r2SCAN shifted to the HSE06 gap predicts that cubic TlRbCs2F6 in Fm-3m has a n(0) of 1.51, an optical dielectric constant of 2.27, a RI at 589 nm of 1.52, an Abbe number of 62, an E_onset (direct absorption, α = 1/μm) of 6.14 eV and a computed energy difference ΔE (absorption onset minus band gap) of 0.39 eV. r2SCAN+rVV10 shifted to the HSE06 gap gives orthorhombic Ca5P3 in Pnma a n(0) of 2.94, an optical dielectric constant of 8.66, a RI at 589 nm of 3.01, a Δn(λ → ∞) of 0.140, a double refraction for 589 nm light of 0.430 and an E_onset (direct absorption, α = 1/μm) of 1.07 eV. r2SCAN+rVV10 shifted to the HSE06 gap predicts that CsNa2GdBr6 in R3 has a n(0) of 1.68, an optical dielectric constant of 2.83, a RI at 589 nm of 1.70, a Δn(λ → ∞) of 0.004, a double refraction for 589 nm light of 0.004 and an Abbe number of 43. r2SCAN+rVV10 shifted to the HSE06 gap gives orthorhombic Fr2P2S6 in Immm a n(0) of 2.01, an optical dielectric constant of 4.03, a RI at 589 nm of 2.08, a Δn(λ → ∞) of 0.172, a double refraction for 589 nm light of 0.207 and an Abbe number of 17. r2SCAN shifted to the HSE06 gap gives CaAgP in P21/m a n(0) of 3.39, an optical dielectric constant of 11.5, a RI at 589 nm of 3.88, a Δn(λ → ∞) of 0.116, a double refraction for 589 nm light of 0.845 and an E_onset (direct absorption, α = 1/μm) of 1.01 eV. r2SCAN shifted to the HSE06 gap gives LaCu4Ga in F-43m a n(0) of 6.59, an optical dielectric constant of 43.5, a RI at 589 nm of 3.20, an E_onset (direct absorption, α = 1/μm) of 0.74 eV, a computed energy difference ΔE (absorption onset minus band gap) of 0.43 eV and an E_onset (direct absorption, α = 10/μm) of 0.95 eV. r2SCAN+rVV10 shifted to the HSE06 gap predicts that rhombohedral UBa3NaS6 in R-3c has a n(0) of 2.22, an optical dielectric constant of 4.94, a RI at 589 nm of 2.34, a Δn(λ → ∞) of 0.028, a double refraction for 589 nm light of 0.032 and an E_onset (direct absorption, α = 1/μm) of 3.20 eV. r2SCAN+rVV10 shifted to the HSE06 gap gives Na4ThS4 in C2/m a n(0) of 2.01, an optical dielectric constant of 4.05, a RI at 589 nm of 2.10, a Δn(λ → ∞) of 0.089, a double refraction for 589 nm light of 0.106 and an Abbe number of 14. r2SCAN+U shifted to the HSE06 gap gives trigonal FeLuPoO6 in P-31c a n(0) of 2.15, an optical dielectric constant of 4.63, a RI at 589 nm of 2.26, a Δn(λ → ∞) of 0.119, a double refraction for 589 nm light of 0.132 and an Abbe number of 12. r2SCAN shifted to the HSE06 gap predicts that Cs2TlSbF6 in R3 has a n(0) of 1.67, an optical dielectric constant of 2.78, a RI at 589 nm of 1.70, a Δn(λ → ∞) of 0.021, a double refraction for 589 nm light of 0.026 and an Abbe number of 30. r2SCAN+U shifted to the HSE06 gap predicts that orthorhombic NiLuKO3 in Cmcm has a n(0) of 1.84, an optical dielectric constant of 3.39, a RI at 589 nm of 1.89, a Δn(λ → ∞) of 0.148, a double refraction for 589 nm light of 0.176 and an Abbe number of 23. r2SCAN shifted to the HSE06 gap predicts that Cs2In2As2O7 in Imm2 has a n(0) of 1.71, an optical dielectric constant of 2.93, a RI at 589 nm of 1.75, a Δn(λ → ∞) of 0.042, a double refraction for 589 nm light of 0.048 and an Abbe number of 27. r2SCAN+rVV10 shifted to the HSE06 gap gives rhombohedral NpAc3Rb3S8 in R-3m a n(0) of 2.00, an optical dielectric constant of 4.01, a RI at 589 nm of 2.07, a Δn(λ → ∞) of 0.118, a double refraction for 589 nm light of 0.141 and an Abbe number of 19. r2SCAN shifted to the HSE06 gap gives monoclinic Na2Cd(SO4)2·2H2O in P2_1/c a n(0) of 1.57, an optical dielectric constant of 2.48, a RI at 589 nm of 1.58, a Δn(λ → ∞) of 0.030, a double refraction for 589 nm light of 0.030 and an Abbe number of 77. r2SCAN+U shifted to the HSE06 gap gives orthorhombic Mn2SiO5 in Pnnm a n(0) of 1.92, an optical dielectric constant of 3.70, a RI at 589 nm of 2.01, a Δn(λ → ∞) of 0.133, a double refraction for 589 nm light of 0.149 and an Abbe number of 11. r2SCAN+U shifted to the HSE06 gap gives rhombohedral Mo2O3 in R-3c a n(0) of 2.50, an optical dielectric constant of 6.27, a RI at 589 nm of 2.68, a Δn(λ → ∞) of 0.044, a double refraction for 589 nm light of 0.051 and an Abbe number of 8.9.